{"formula": "Ba2CaF6", "sg": "Immm", "xc": "r²SCAN", "static dielectric constant ε0": 8.9}
{"formula": "actinium trichloride", "sg": "No. 176", "xc": "r2SCAN+rVV10", "net magnetization [μ_B/atom]": 0.00}
{"formula": "Fr2MgH4", "sg": "C2/m", "xc": "r2SCAN+rVV10", "net magnetization [μ_B/atom]": 0.00}
{"formula": "Cs2GeCl2F4", "sg": "No. 139", "xc": "r2SCAN+rVV10", "ΔHf [eV per atom]": -2.61}
{"formula": "V2MoB4", "sg": "No. 71", "xc": "PBE", "calculated density [g/cm³]": 6.40, "energy relative to competing phases [meV atom⁻¹]": 49, "cohesive energy [eV per atom]": 6.68, "density of states at the Fermi level [per eV per atom]": 0.40}
{"formula": "RaAgO2", "sg": "No. 123", "xc": "linear response in r2SCAN", "λep (r2SCAN)": 0.37}
{"formula": "Ca2MgN2", "sg": "No. 36", "xc": "r2SCAN, of the electrons alone, at long wavelengths", "real part of the refractive index": 2.367, "birefringence Δn": 0.087}
{"formula": "NiAs-type zirconium monotelluride", "xc": "r2SCAN+D4, from the optical spectrum", "Drude plasma frequency [eV]": 2.80}
{"formula": "Sr4NiAu", "sg": "No. 11", "xc": "r²SCAN", "maximum local magnetic moment [μ_B]": 0.39, "magnetization [T]": 0.00, "magnitude of the spin polarisation P at the Fermi energy [%]": 0.0, "energy of the lowest non-ferromagnetic order relative to the ferromagnetic state [meV per magnetic atom]": -11}
{"formula": "Lu3ScSb2", "sg": "No. 115", "xc": "r²SCAN", "ρph(300 K) along the best-conducting direction (r2SCAN) [uOhm cm]": 31.74, "ratio of the largest to the smallest principal resistivity calculated with r2SCAN": 4.61, "phonon contribution to the resistivity at 77 K (Ziman formula, r2SCAN meta-GGA) [uOhm cm]": 7.96, "r2SCAN relative temperature coefficient of the electron-phonon resistivity, d(ln ρ)/dT, at 300 K [% per K]": 0.352, "r2SCAN Drude scattering time τ at 300 K [fs]": 11.4, "intraband plasma energy at the r2SCAN level [eV]": 3.17}
{"formula": "Rb3WO3F3", "sg": "No. 146", "xc": "HSE06", "computed Eg^dir [eV]": 6.16}
{"formula": "cesium tin tribromide", "sg": "No. 127", "xc": "HSE06", "computed VBM–CBM gap [eV]": 0.92}
{"formula": "Tc3Mn", "sg": "No. 221", "xc": "r²SCAN", "average volume per atom [Å³ per atom]": 13.9}
{"formula": "Cs2Sn2Ge2O7", "sg": "No. 164", "xc": "r²SCAN", "net magnetization [μ_B/atom]": 0.00}
{"formula": "KNaB2O4", "sg": "No. 5", "xc": "HSE06", "computed Eg^dir [eV]": 5.90, "calculated density [g/cm³]": 2.36}
{"formula": "SrPtAs", "sg": "No. 109", "xc": "PBEsol", "logarithmically averaged phonon energy ħω_log [meV]": 11.2, "λL (clean limit) [nm]": 67, "clean-limit coherence length [nm]": 1031, "twice the first moment of the Eliashberg function α²F(ω) [meV²]": 84}